phosphosilicate glass with one P to eight Si (modelled as Si32P4O74), reaction P-O + HBr → P-Br + H-O of one molecule with one P-O bond, at one 1.56 Å bond picked as typical, with the attacked P bonded to 4 O, and the leaving O to 1 P and 1 Si at an angle of 127° to the bond, with the molecule beside it, before it reacts / r2SCAN+rVV10 (remark: the glass is a bond-switching model) / QTAIM charge of the attacked P center 3.76 e / Bader charge on the leaving O atom -1.60 e / Bader charge q of the Br from the incoming molecule -0.10 e / net atomic charge of the transferred H from Bader analysis 0.13 e
B/P co-doped amorphous silica (3 B and 2 P per 14 Si, Si28B6P4O75 supercell), reaction P-O + H2S → P-SH + H-O of one molecule with one P-O bond, single typical bond, r = 1.56 Å, nearest neighbors 4 O for the attacked P and 1 P + 1 Si for the leaving O, θ = 134° at that O, molecule alongside but not yet reacted / r2SCAN+rVV10 (remark: the glass is a bond-switching model) / QTAIM charge of the attacked P center 3.77 e / Bader charge on the leaving O atom -1.60 e / Bader charge q of the S from the incoming molecule -0.06 e / net atomic charge of the transferred H from Bader analysis 0.09 e